First-principles data

monoclinic ZnCdMg₂S₄ in Pm, #6 / LDA / hole effective mass (harmonic mean over directions) 0.427 m0
tetragonal AlYN₂ in I4₁/amd, #141 / LAK / hole effective mass (harmonic mean over directions) 0.462 m0
monoclinic Ta₂O₅ in C2/m, #12, +2% biaxial strain in the (100) plane, other dimensions held / PBE / hole effective mass (harmonic mean over directions) 1.330 m0 / strain energy 7.414 meV/atom / average of the two in-plane principal stresses (tension taken as positive) 3.414 GPa
cubic ZrHfCaBaO₆ in F4̄3m, #216, on the lattice of SrCaHfZrO6 / PBEsol (remark: doubtful) / hole effective mass (harmonic mean over directions) 1.216 m0
AlBP2 in Pm, +0.5% uniaxial strain along [001] / PBE / hole effective mass (harmonic mean over directions) 0.364 m0 / strain energy 0.247 meV/atom / applied uniaxial stress (σ > 0 for tension) 1.151 GPa
Mg2Cd2P2BrCl in C2 / PBE (remark: doubtful) / hole effective mass (harmonic mean over directions) 0.856 m0
orthorhombic ordered W₀.₂₅Mo₀.₇₅S₂ in Imm2, #44, -2% biaxial strain in the (010) plane / vdW-DF-C09 / hole effective mass (harmonic mean over directions) 0.795 m0
monoclinic WSSe in Cm, #8, -0.8% biaxial strain in the (100) plane / PBE+D3(BJ) / hole effective mass (harmonic mean over directions) 0.789 m0 / strain energy 2.099 meV/atom / average of the two in-plane principal stresses (tension taken as positive) -2.184 GPa
tetragonal SnZrPb₂O₆ in P4mm, #99 / PBE / hole effective mass (harmonic mean over directions) 0.728 m0 / relative energy E_rel (reference: P4/mmm structure) -29.95 meV/atom
SnCdO2 in Cm / PBE+D3(BJ) / hole effective mass (harmonic mean over directions) 0.304 m0
RbAgO in P4/nmm / PBEsol+D3(BJ) (remark: doubtful) / hole effective mass (harmonic mean over directions) 2.834 m0
Sc2Se2Te, sheet, +2.4% biaxial strain in its plane / LDA / hole effective mass (harmonic mean over directions) 0.182 m0
HfSSe, 2D form / PBEsol / hole effective mass (harmonic mean over directions) 0.195 m0
hafnon (HfSiO₄), +3.6% uniaxial strain along [100], other dimensions held / PBEsol / hole effective mass (harmonic mean over directions) 2.295 m0
monoclinic Sc₄N₃F₃ in C2, #5 / PBEsol / hole effective mass (harmonic mean over directions) 2.497 m0
1T-HfSe₂, +1.2% shear strain between [11-20] and [0001] / PBE (remark: doubtful: the gap is so narrow that the bands may be inverted) / hole effective mass (harmonic mean over directions) 0.361 m0
rhombohedral ordered Ga₀.₅Al₁.₅O₃ in R3̄, #148, +2% uniaxial strain along [11-20], other dimensions held / PBEsol (remark: doubtful) / hole effective mass (harmonic mean over directions) 1.908 m0
orthorhombic AsTaO₄ in Cmmm, #65, at 3 GPa / PBEsol / hole effective mass (harmonic mean over directions) 1.786 m0
Al4PAs3 in P-43m / r²SCAN / hole effective mass (harmonic mean over directions) 0.288 m0
trigonal AgNaBr₂ in P3m1, #156 / r²SCAN / hole effective mass (harmonic mean over directions) 1.158 m0
HfZr2TiO8 in Pm, +2.4% uniaxial strain along [100] / PBE+U / hole effective mass (harmonic mean over directions) 2.696 m0
orthorhombic PbSrPI in Pmm2, #25 / GLLB-SC / hole effective mass (harmonic mean over directions) 1.020 m0
monoclinic Al₅GaPAs₅ in Cm, #8, on the lattice of InAl5PAs5 / r²SCAN / hole effective mass (harmonic mean over directions) 0.244 m0
cubic Al₅AgSe₈ in F4̄3m, #216 / WC (remark: doubtful: the gap is so narrow that the bands may be inverted) / hole effective mass (harmonic mean over directions) 0.707 m0